First-principles data

Task: estimate the RPBE result for interstitial H at the Σ3 (112)[1-10] symmetric tilt grain boundary in CsCl-type IrAl (one solute atom per 0.88 nm²) (remark: not checked against measurements).
Answer: ΔW_sep per solute atom (Rice-Wang), solute at the most stable site of either fracture surface, negative for embrittlement -1.23 eV

Task: estimate the DFT (LDA) result for TiO2:Ga (rutile, 2 Ga_Ti + 1 V_O in 16 f.u.) (T = 0 K, single domain, strain fixed at the zero-stress geometry, most favorable configuration found, SG Cm, ideal rutile cell axes, a ≤ b) (remark: the same calculation in r2SCAN+rVV10 missed its lab check; functionals disagree on how polar it is; the cell is polar, so this may be a frozen ferroelectric's response; undoped rutile TiO2 comes out much too soft).
Answer: large-signal permittivity along c over ±1 MV/cm 212, electric polarisation induced by a 1 MV/cm field in the less polarisable sense of the c axis 15.98 μC/cm2, volumetric energy density stored at a c-axis bias of 1 MV/cm of the stiffer polarity 6.56 J/cm³, induced polarization at 1 MV/cm in the softer direction along the c axis 21.31 μC/cm2 and ESD at 1 MV/cm (along c, softer polarity) 8.34 J/cm³

Q: What does ωB97M-V//ωB97X-D3(BJ) give for the gas-phase dissociation PCl2(NHMe) → PCl(NHMe) + Cl (remark: not checked against measurements)?
A: The energy required to break the bond at T = 0 K is 3.58 eV.

Task: estimate the RPBE//r2SCAN+rVV10 result for the etch step (*Si)SiF3 + F2(g) → *SiF + SiF4(g) (F2 breaking the last Si-Si back bond; once the site has reacted with 2 F2; Ge in place of one of the site's Si neighbours) on F-terminated Si(100)-(2×1), one F per dimer atom (periodic surface cell, 1.18 nm² in area) (remark: not checked against measurements).
Answer: energy of reaction between the separated reactants and the separated products -7.75 eV

Q: What does optB88-vdW//rev-vdW-DF2 give for the reaction Ir(MeCp)(cod)* + O* → Ir(cod)* + cyclo[C(CH3)(O)CHCHCHCH]* on Ir(211) (cod: 1,5-cyclooctadiene) (remark: the same calculation in rev-vdW-DF2 missed its lab check; the saddle is only one stage's, and another may be higher; a much lower path may exist; DFT didn't follow the whole path)?
A: The reaction barrier referenced to the separately adsorbed reactants is 2.68 eV.

Task: estimate the r2SCAN+rVV10 result for CH4 adsorbed on Ge(100)-(2×1), with one OH and one H on each dimer, and every OH on the same side of the row (coverage 0.78 per nm², intact).
Answer: E_def,surf 0.02 eV, E(adsorbate in adsorbed geometry) − E(relaxed free adsorbate) 0.00 eV, ΔE_int of the deformed adsorbate and slab -0.18 eV, dispersion component of the adsorption energy from the nonlocal correlation functional -0.10 eV, adsorption-induced change in zero-point energy 0.03 eV and highest-frequency harmonic mode of the adsorbate 3145 1/cm

Q: What does ωB97X-D3(BJ) give for the transition state for gas-phase ligand exchange between IrF6 and Al(CH3)3 to give Ir(CH3)F5 and Al(CH3)2F (quartet path, step 2 of 2)?
A: The scissile Ir–F bond distance is 2.35 Å, the Ir-F Mayer bond order (bond broken by the reaction) is 0.20, the scissile Al–C bond distance is 4.15 Å, the Al-C Mayer bond order (bond broken by the reaction) is 0.00, the r(Ir–C) for the bond made in the reaction is 2.78 Å and the Ir–C Mayer BO (bond made in the reaction) is 0.39.

Q: What does ωB97M-V/C-PCM//B3LYP-D4 give for the aqueous cleavage of the Si-C bond of Si(OH)3-CH=CH2 (a cluster model of a low-k film, as made or after a plasma) by water (neat H₂O, direct path not via an adduct, 3 added explicit H₂O) (remark: this method missed its lab check; the change with temperature is unreliable; a lower path may exist)?
A: The log10 of the per-bond transition state theory rate in s⁻¹ at 80 °C in pure H2O is -14.1 and the log10 of the per-bond transition state theory rate in s⁻¹ at 160 °C in pure H2O is -10.8.

Task: estimate the HSE06 on r2SCAN+rVV10 geometries result for monoclinic Hf0.5Zr0.5O2, space group P21/c, with La on 3.12% and Ta on 3.12% of cation sites (zero stress, one Hf15Zr15LaTaO64 special quasirandom structure (SQS)) (remark: not checked against measurements).
Answer: calculated VBM–CBM gap (counting any defect levels) 5.22 eV

Q: What does PBEsol ΔSCF on r2SCAN+rVV10 geometries give for an Al atom (bonded to O and 2 C, and to O of the surface) of intact adsorbed AlMe2(OiPr) on hydroxylated α-Al2O3 (0001) facet with bridge-bonded OH at a surface concentration of 15.3/nm² (adsorbed at an areal density of 0.73/nm²) (remark: not checked against measurements)?
A: The shift in aluminum 2p3/2 binding energy from that of aluminum bonded to O and 2 C in dimethylaluminium isopropoxide vapour is -2.24 eV.

Task: estimate the optB88-vdW//rev-vdW-DF2 result for CHCN* → CH* + CN* on Si-terminated NiSi2(111) (remark: the same calculation in rev-vdW-DF2 missed its lab check).
Answer: activation energy (Ea) relative to the adsorbed reactant state 1.76 eV

Q: What does r2SCAN+rVV10 give for a single chlorine atom on a perfect, unsupported monolayer of hexagonal BN (at the transition state for permeation) (remark: bonds of the sheet break open; within the noise)?
A: The harmonic wavenumber of the guest with the sheet held still (3rd highest mode, negative if imaginary) is -83 cm-1.

Task: estimate the ωB97M-V//ωB97X-D3(BJ) result for the gas-phase dissociation GaMe(NMe3)⁺ → GaMe⁺ + NMe3 (remark: not checked against measurements).
Answer: ΔE_diss(0 K) 1.86 eV

Q: What does binary-encounter-Bethe (BEB) theory on Hartree-Fock orbitals with an ωB97M-V threshold give for gaseous SiCl3(OSiMe3) (name: trichloro(trimethylsiloxy)silane) (remark: not checked against measurements)?
A: The kiz (Maxwellian, Te = 2 eV) is 3.1e-16 m³/s, the kiz (Maxwellian, Te = 3 eV) is 3.2e-15 m³/s, the kiz (Maxwellian, Te = 5 eV) is 2.5e-14 m³/s and the kiz (Maxwellian, Te = 10 eV) is 1.5e-13 m³/s.

Task: estimate the ωB97M-V/SMD//B3LYP-D4 with 12 explicit outer waters plus a DLPNO-CCSD(T) correction found without them result for [PtCl(H2O)3]⁺(aq) + Cl⁻(aq) ⇌ [PtCl2(H2O)2](aq) + H2O (remark: the same calculation in ωB97M-V/SMD missed its lab check; the method's mean absolute error on like measurements is 2.3 log units).
Answer: log₁₀ K_bind (25 °C) 5.5

Task: estimate the ωB97M-V//ωB97X-D3(BJ) result for the gas-phase dissociation TiF4(py)⁻ (in loosely held pieces) → TiF3(py) + F⁻ (py: pyridine) (remark: not checked against measurements).
Answer: ΔE_diss(0 K) 3.19 eV

Task: estimate the optB86b-vdW result for an antiparallel bilayer of PtS2 in AbC AcB stacking (at +2% biaxial strain, sites lettered from the bottom, anions in capitals) (remark: not checked against measurements).
Answer: potential step (top vacuum minus bottom vacuum) 102.9 mV, ω_shear (rigid layers) 20.5 1/cm, rigid-layer breathing mode frequency 31.6 1/cm and interlayer electrostatic potential difference (top minus bottom, averaged over each layer's atoms) 95.2 mV

Task: estimate the rev-vdW-DF2 result for the reaction Al(C2H5)2(EtCp)* → Al(C2H5)(EtCp)* + C2H5* on Al-terminated RuAl(100) (remark: this method missed its lab check).
Answer: activation energy (Ea) relative to the adsorbed reactant state 0.75 eV and ETS − E(gas-phase reactant) -1.03 eV

Q: What does r2SCAN-D4//PBE0-D3(BJ) give for the gas-phase reaction GaCl2Br → GaClBr + Cl (remark: not checked against measurements)?
A: The BDE at 298 K is 392.3 kJ/mol.

Task: estimate the DFT (r2SCAN) result for Hf0.5Zr0.5O2:Ga (6.25 cat%) in the monoclinic P21/c phase with compensating V_O on 1.56% of sites (epitaxially strained to the (001) plane of the polar phase at -1% biaxial strain, in its own lowest-energy orientation, single Hf15Zr15Ga2O63 SQS) (remark: not checked against measurements).
Answer: smallest pseudocubic lattice constant 4.988 Å, median of the three pseudocubic lattice parameters 5.211 Å and longest pseudocubic lattice parameter 5.329 Å

Task: estimate the DFT (r2SCAN) result for a W interstitial in orthorhombic tritantalum pentanitride.
Answer: tungsten Bader net charge at a total defect charge of +6 2.57 e, tungsten Bader net charge at a total defect charge of +3 1.84 e and tungsten Bader net charge at a total defect charge of +2 1.66 e

Task: estimate the HSE06 on r2SCAN geometries result for an O atom (bonded to 1 Ga and 2 Zn; 3.20 Å from the defect) at an O vacancy (charge +2; the missing O was bonded to 2 In and 2 Zn; nearest metals Zn at 2.4 Å, In at 2.4 Å, In at 2.4 Å, Zn at 2.9 Å and Zn at 3.4 Å) in amorphous InGaZnO_x (In/Ga/Zn molar ratio 1/1/4) (remark: such values missed their lab check; a learned potential made the glass; the sign means little, as η is near 1).
Answer: ¹⁷O quadrupole coupling C_Q (eQV_zz/h) 3.29 MHz

Task: estimate the PBEsol ΔSCF on r2SCAN+rVV10 geometries result for a C atom (in C5H13AlO; bonded to H, O and 2 C) of reacted AlMe2(OiPr) (inserted into a surface Si-O bond) on SiO2 (amorphous, dried, strained and exposed Si, free OH: 1.4/nm²) (adsorbed at an areal density of 0.69/nm²) (remark: its lab check passed, but had no case like this; one small patch, and a learned potential made the glass; the surface is metastable, as it has a lower form; other products may be lower).
Answer: C 1s XPS peak position on a binding-energy scale zeroed at the adsorbate-free surface's vacuum level and calibrated with one measured line 293.16 eV

Q: What does ωB97X-D3(BJ) give for the gas-phase abstraction Si(CH3)3(N(CH3)2) + H → Si(CH2)(CH3)2(N(CH3)2) + H2?
A: The entropy change from separated reactants to the transition state on the doublet potential energy surface at 298 K and 1 bar is -96.6 J/(mol K) and the ZPE(TS) − ΣZPE(isolated reactants) for the doublet path is -5.7 kJ/mol.

Task: estimate the RPBE//r2SCAN+rVV10 result for (tert-butylimido)tris(dimethylamido)tantalum adsorbed on clean W(110) (1.13 nm² of surface per supercell) (remark: not checked against measurements).
Answer: adsorption energy of the intact molecule, negative when bound -0.32 eV

Q: What does DFT (LDA) give for titanium-doped tetragonal-phase ZrO2 (P42/nmc), doping level 12.5% of cation sites (epitaxially strained to the (001) plane of the polar phase at -2% biaxial strain, in its own lowest-energy orientation, single Zr28Ti4O64 SQS) (remark: not checked against measurements)?
A: The one third of the trace of the optical dielectric tensor is 5.80.

Q: What does r2SCAN+rVV10 give for ZrO2:Gd (6.25 cat%) in the monoclinic P21/c phase with compensating V_O on 1.56% of sites (zero stress, one Zr30Gd2O63 special quasirandom structure (SQS))?
A: The mass density is 5.912 g/cc and the effective polar phonon frequency ω_eff is 343 1/cm.

Q: What does DFT (r2SCAN) give for an additional O atom in a-Ru37Ta37N26 (in one cell, at the highest saddle of the easiest endless path, with nearby atoms Ta 1.97, Ta 1.97, Ru 2.18 Å away, without zero-point energy) (remark: not checked against measurements; an unconverged hop may be higher; for H in metallic glasses such barriers are mostly above the measured ones; a learned potential made the glass)?
A: The permeability activation energy EΦ per atom referenced to ³O2(g) is -1.08 eV and the activation energy for diffusion is 1.91 eV.

Task: estimate the HSE06-D3//r2SCAN+rVV10 result for acetylacetone (enol) adsorbed on fluorinated bixbyite In2O3(111), with 3.4 bridging F per nm² (0.56 intact molecules per nm²) (remark: not checked against measurements; at best metastable, as a reacted form is lower in r2SCAN+rVV10; a bond of the surface opens).
Answer: adsorption energy (negative if bound) -1.73 eV

Q: What does harmonic transition-state theory on r2SCAN+rVV10//rev-vdW-DF2 give for Co–ligand bond scission in Co(CH3C(O)CHC(CH2)O)* forming Co* and CH3C(O)CHC(CH2)O* on CoSi2(111) with Si termination (remark: the same calculation in rev-vdW-DF2 missed its lab check on barriers; the saddle has no imaginary mode on a rigid slab; the surface itself rearranges; the barrier may be too low, as DFT didn't follow the whole path)?
A: The log10 kf(200 °C) in s⁻¹ is 2.6, the log10 kf(300 °C) in s⁻¹ is 4.2, the log10 kf(400 °C) in s⁻¹ is 5.3 and the 300 °C reverse rate constant per site at unit coverages, log10(k/s⁻¹) is 2.7.

Q: What does hybrid DFT (HSE06) give for C on O's site in a stack of monoclinic HfO2(010) between TiN(001) electrodes (2.2 Å from the electrode's outer plane at interface 1, at a site bonded to 3 Hf + 1 Ti, 9.4×10¹³ per cm²) (remark: one site in one model; includes another atom's leaving its site; includes a wider rearrangement of the stack; not checked against measurements)?
A: The defect formation energy (DFE) at the electrode's EF, w.r.t. C(graphite) and molecular O2 is 4.58 eV.

Task: estimate the DFT (r2SCAN) result for AuAl (space group P2_1/m, #11) (remark: not checked against measurements).
Answer: (ħω_p,xx)² along a 26.5 eV², (ħω_p,yy)² along b 37.6 eV² and square of the intraband plasma energy, zz component 64.1 eV²